| Formula | Symmetry | Case | Functional | Remark | Result |
|---|---|---|---|---|---|
| alpha-Al2O3 | - | Re_Al defect, total magnetization (μB): 3 for q = +1, 2 for q = 0 | DFT-r2SCAN | - | mass-weighted displacement ΔQ between charge states +1 and 0 0.98 amu^½ Å; largest single-atom relaxation between charge states +1 and 0 0.08 Å |
| GaN | - | Si_Ga-H_i, total magnetization (μB): 1 for q = +1, 0 for q = 0 | DD-r2SCAN | one charge is never the lowest (negative U); the pair isn't bound at some charges | mass-weighted displacement ΔQ between charge states +1 and 0 1.92 amu^½ Å; largest single-atom relaxation between charge states +1 and 0 0.28 Å |
| O interstitial near the amorphous Al2O3/amorphous InGaZnO4 interface | - | depth of 4.4 Å in amorphous InGaZnO4 from interface 1, 2 O neighbor(s) in charge state +2, 2 Ga and 1 Zn neighbor(s) in charge state -2 | DFT-HSE06 | one site in one model; the glass itself may hold the carrier; includes a wider rearrangement of the stack; the defect moves or rebonds away from this site; not converged with the cell's size; this method missed its lab check; includes rebonding | mass-weighted displacement ΔQ between charge states 0 and -2 10.2 amu^½ Å |
| bixbyite In2O3 | Ia-3 | Ga on In's site next to a vacancy of In, on the In site with 6 O neighbours at a mean 2.19 Å and the In site with 6 O neighbours at a mean 2.19 Å, net spin 2 μB at charge +1 and 1 μB at charge 0 | DD-r2SCAN | the same atoms are lower as another defect | mass-weighted displacement ΔQ between charge states +1 and 0 3.03 amu^½ Å; largest single-atom relaxation between charge states +1 and 0 0.17 Å |
| MgO | - | V_Mg defect, total magnetization (μB): 3 for q = +1, 2 for q = 0 | DFT-HSE06 | - | mass-weighted displacement ΔQ between charge states +1 and 0 1.32 amu^½ Å; largest single-atom relaxation between charge states +1 and 0 0.12 Å |
| interstitial-type N defect near the boundary of a SiO2 layer on Si3N4 | - | 3.1 Å inward from interface 1 in amorphous Si3N4, bonded to 1 N + 2 Si at q = +1 and to 3 Si at q = -3 | DFT-HSE06 | one site in one model; this method missed its lab check; includes rebonding | mass-weighted displacement ΔQ between charge states -1 and -3 11.3 amu^½ Å |
| GaInO4Zn | P2/m | N_O-Sn_In, ordered cation sublattice, In site [6 O, avg. 2.19 Å] and O site [1 Ga + 3 In, avg. 2.15 Å], net moment 1 μB (charge +1) and 0 μB (charge 0) | DFT-HSE06 | the pair isn't bound at some charges | mass-weighted displacement ΔQ between charge states +1 and 0 2.80 amu^½ Å; largest single-atom relaxation between charge states +1 and 0 0.15 Å |
| rutile O2Ti | P42/mnm | Mo_Ti defect, net magnetization 2 μB (q = 0), 3 μB (q = -1), metastable geometry for q = 0 | DD-r2SCAN | depends on the cell's size | mass-weighted displacement ΔQ between charge states 0 and -1 1.83 amu^½ Å; largest single-atom relaxation between charge states 0 and -1 0.09 Å |
| low quartz (O2Si) | - | F_O-Hf_Si, net magnetization 1 μB (q = 0), 0 μB (q = -1), metastable geometry for q = -1 | HISS | it has rearranged away from the named sites; one charge is never the lowest (negative U) | mass-weighted displacement ΔQ between charge states 0 and -1 4.82 amu^½ Å; largest single-atom relaxation between charge states 0 and -1 0.72 Å |
| antiferrodistortive O3SrTi | - | Tc_Ti defect, total magnetization (μB): 3 for q = 0, 2 for q = -1 | HISS | depends on the cell's size; may include a distortion of the host itself | mass-weighted displacement ΔQ between charge states 0 and -1 1.77 amu^½ Å; largest single-atom relaxation between charge states 0 and -1 0.09 Å |
| 4H-SiC | P63mc | Al on Si's site next to Al on Si's site, on the hexagonal site of Si and the hexagonal site of Si, net spin 1 μB at charge -1 and 0 μB at charge -2 | HISS | the pair isn't bound at some charges | mass-weighted displacement ΔQ between charge states -1 and -2 0.90 amu^½ Å; largest single-atom relaxation between charge states -1 and -2 0.08 Å |
| diamond cubic Si | Fd-3m | Ge on Si's site next to Pt on Si's site, net spin 1 μB at charge +1 and 0 μB at charge 0 | HISS | the spin is unsure; the pair isn't bound at some charges | mass-weighted displacement ΔQ between charge states +1 and 0 3.08 amu^½ Å; largest single-atom relaxation between charge states +1 and 0 0.20 Å |
| zinc-blende GaAs | F-43m | Sn on Ga's site next to a vacancy of As, net spin 0 μB at charge +2 and 1 μB at charge +1 | DD-r2SCAN | one charge is never the lowest (negative U) | mass-weighted displacement ΔQ between charge states +2 and +1 5.22 amu^½ Å; largest single-atom relaxation between charge states +2 and +1 0.57 Å |
| HfSiO4 | I41/amd | Co on Hf's site, net spin 5 μB at charge 0 and 4 μB at charge -1 | DFT-HSE06 | - | mass-weighted displacement ΔQ between charge states 0 and -1 2.73 amu^½ Å; largest single-atom relaxation between charge states 0 and -1 0.18 Å |
| monoclinic O2Zr | P21/c | Zn_Zr defect, total magnetization (μB): 1 for q = -1, 0 for q = -2 | DFT-HSE06 | one charge is never the lowest (negative U) | mass-weighted displacement ΔQ between charge states -1 and -2 3.00 amu^½ Å; largest single-atom relaxation between charge states -1 and -2 0.27 Å |
| monoclinic HfO2 | - | Si_Hf-W_Hf, net magnetization 1 μB (q = +1), 2 μB (q = 0), metastable geometry for q = +1 | DFT-HSE06 | - | mass-weighted displacement ΔQ between charge states +1 and 0 1.71 amu^½ Å; largest single-atom relaxation between charge states +1 and 0 0.11 Å |